DFT results

At the DFT-r2SCAN level, ScNi4Al8 [I4/mmm] shows an absorption cross section per unit volume of a small sphere in water from 400 to 700 nm of 14 μm²/μm³ and an absorption cross section per unit volume of a small sphere in water from 700 to 1350 nm of 5.6 μm²/μm³. At the DFT-r2SCAN level, La2Ni2Pd5In [P4/mbm] shows a magnitude of the Ni quadrupole coupling constant of 24.4 MHz, a highest zero-field quadrupole resonance frequency of the Ni nuclei of 13.2 MHz, a principal EFG component V$_{zz}$ at the In site of -5.05 ×10²¹ V/m², a quadrupole asymmetry parameter for indium of 0.00, a magnitude of the In quadrupole coupling constant of 94.3 MHz and a highest zero-field quadrupole resonance frequency of the In nuclei of 15.7 MHz. According to DFT-r2SCAN, ScCu3 [Pm-3n] has a Sc 3d electron count per atom (filled states) of 2.2, an occupied Sc 3d band center relative to the Fermi level of -2.64 eV, a Cu 3d electron count per atom (filled states) of 9.7 and an occupied Cu 3d band center relative to the Fermi level of -3.53 eV. According to DFT-r2SCAN, tetragonal LaMg$_{2}$SnSi [I4mm, tetragonal] has a K$_{0}$ of 60 GPa. According to GW (G0W0@r2SCAN), tetragonal Ca$_{2}$BeSi$_{2}$O$_{7}$ [P$\bar{4}$2$_{1}$m, tetragonal] has a computed smallest direct band-gap energy E$_{g}$,dir of 8.60 eV, a quasiparticle residue at the top of the valence band of 0.81 and a quasiparticle residue at the bottom of the conduction band of 0.87. According to DFT-r2SCAN, TcOs [P-6m2] has a lightness (L*) of 81, an a* value of 0.00, a b* (CIELAB color) of -7 and a CIELAB chroma of 7. According to DFT-r2SCAN, orthorhombic Ni$_{14}$PtZn [Amm2, orthorhombic] has a site-resolved magnetic moment (Pt) of 0.22 μB and a site-resolved magnetic moment (Zn) of -0.03 μB. At the r2SCAN+rVV10 level, Ag2SbSe2S [Cmc21] shows an electronic DOS at the Fermi energy of 0.77 per eV per atom. At the DFT-r2SCAN level, orthorhombic YGa$_{6}$Al$_{5}$ [Cmmm, orthorhombic] shows a reflectivity for light of wavelength 450 nm of 83 %, a reflectivity for light of wavelength 550 nm of 83 %, a reflectivity for light of wavelength 633 nm of 82 % and a reflectivity for light of wavelength 650 nm of 82 %. According to DFT-HSE06, FrSH [I4/m] has a computed smallest direct band-gap energy E$_{g}$,dir of 4.32 eV, a computed E$_{gap}$ with SO coupling of 4.22 eV and a computed minimum vertical band gap in the presence of SOC of 4.22 eV. At the DFT-r2SCAN level, tetragonal Mg$_{5}$AuIn$_{4}$ [P4/mmm, tetragonal] shows a density of states at the Fermi energy including spin-orbit interaction of 0.38 per eV per atom. According to DFT-r2SCAN, rhombohedral Mg$_{2}$Ni$_{3}$Sn [R$\bar{3}$m, rhombohedral] has a mean Mg Bader volume of 6.1 Å^3, a mean Ni Bader volume of 18.2 Å^3 and a mean Sn Bader volume of 23.2 Å^3. At the r2SCAN+U level, monoclinic SrCuCoF$_{6}$ [C2, monoclinic] shows a principal EFG component V$_{zz}$ at the Sr site of -3.11 ×10²¹ V/m², a quadrupole asymmetry parameter for strontium of 0.47, a magnitude of the Sr quadrupole coupling constant of 22.9 MHz, a highest zero-field quadrupole resonance frequency of the Sr nuclei of 3.75 MHz, a principal EFG component V$_{zz}$ at the Cu site of -23.5 ×10²¹ V/m² and a quadrupole asymmetry parameter for copper of 0.03. At the DFT-r2SCAN level, CrPd5Pt2 [Pbam] shows a volume of 14.8 Å^3/atom. At the DFT-r2SCAN level, tetragonal Pd(BF$_{4}$)F [P4/n, tetragonal] shows a bulk modulus divided by modulus of rigidity of 1.80, a longitudinal sound velocity of 4.10 km/s, a sound velocity v$_{T}$ (shear mode) of 2.32 km/s, a mean sound velocity v$_{m}$ of 2.58 km/s, a θ$_{Debye}$ of 331 K and a κ$_{min}$ of 0.90 W/m·K. According to DFT-r2SCAN, olivine magnesium orthosilicate has an average Mg Bader charge of 1.77 e, an average Si Bader charge of 3.30 e and an average O Bader charge of -1.71 e. At the DFT-r2SCAN level, monoclinic CsTlWS$_{4}$ [P2$_{1}$/m, monoclinic] shows a r²SCAN energy gap without spin-orbit interaction of 2.17 eV. At the r2SCAN+rVV10 level, Ba6Au2Zn [Fmmm] shows a position of the reflectivity dip of 460 nm and a reflectivity at the bottom of the spectral dip of 37 %. At the r2SCAN+rVV10 shifted to the HSE06 gap level, Fr2KAt3 [P-3m1] shows a refractive index in the long-wavelength limit of 1.81, an electronic dielectric constant of 3.27, a real part of the complex refractive index at 589 nm of 1.86, a birefringence Δn at long wavelengths of 0.011, a birefringence at 589 nm of 0.014 and an Abbe number of 20. At the DFT-r2SCAN level, orthorhombic Sc$_{7}$Pt$_{2}$Se$_{2}$ [Imm2, orthorhombic] shows a stiffness matrix element C$_{11}$ of 141 GPa, a stiffness matrix element C$_{12}$ of 73.9 GPa, a stiffness matrix element C$_{13}$ of 69.4 GPa, a stiffness matrix element C$_{22}$ of 155 GPa, a stiffness matrix element C$_{23}$ of 58.2 GPa and a stiffness matrix element C$_{33}$ of 117 GPa. At the r2SCAN+U level, h-holmium manganite shows a bulk modulus divided by modulus of rigidity of 2.17, a longitudinal sound velocity of 6.18 km/s, a sound velocity v$_{T}$ (shear mode) of 3.30 km/s, a mean sound velocity v$_{m}$ of 3.69 km/s, a θ$_{Debye}$ of 476 K and a κ$_{min}$ of 1.3 W/m·K. According to r2SCAN + SOC, LaMg3P3 [P63/mmc] has a spin splitting of the valence band of 0.00 meV, a VB spin-splitting coefficient α of 0.00 eV Å, a conduction-band spin splitting of 0.00 meV and a coefficient α of the linear-in-k spin splitting in the conduction band of 0.00 eV Å. At the DFT-r2SCAN level, Ca2PtGe [P21/m] shows a PDOS(E$_{F}$) of calcium 3d orbitals per eV per atom of Ca of 0.17, a PDOS(E$_{F}$) of platinum 5d orbitals per eV per atom of Pt of 0.18, a PDOS(E$_{F}$) of germanium 4s orbitals per eV per atom of Ge of 0.008 and a PDOS(E$_{F}$) of germanium 4p orbitals per eV per atom of Ge of 0.47. At the DFT-r2SCAN level, rhombohedral Ba$_{3}$In$_{2}$Sn$_{7}$ [R$\bar{3}$m, rhombohedral] shows an intraband plasma frequency of 3.20 eV, a Fermi-surface rms average of v$_{F}$ of 5.29 ×10⁵ m/s, a bulk resistivity × electron mean free path of 28.2 ×10⁻¹⁶ Ω m², a lowest Drude plasma frequency of 3.13 eV, a maximum Drude plasma frequency of 3.32 eV and a figure of merit ρλ along the optimal transport axis of 28.0 ×10⁻¹⁶ Ω m².